DFT results

At the optB88-vdW//rev-vdW-DF2 level, the step from cyclo[CH(O)CH2CH2CHCHCH2CH2CH]* and O* (initial state) to cyclo[CCH2CH2CH(O)CHCH2CH2CH]* and OH* (final state) on the Ru(0001) facet (remark: not checked against measurements) shows a reaction energy with each species adsorbed separately of 0.29 eV.
According to r2SCAN+rVV10, a surface Ti atom (bonded to 5 N, and to Cl of the adsorbate; 0.1 Å above the adsorbate-free surface's top heavy atom) beside reacted HCl (split into Cl (on Ti) and H (on Ti)) on clean TiN(100) (surface coverage 0.86 nm⁻²) (remark: other products may be lower) has a minimum bond distance r_min(Ti–N) of 2.13 Å, a largest bond length d(Ti–N) of 2.20 Å and a substrate–adsorbate bond distance d(Ti–Cl) of 2.33 Å.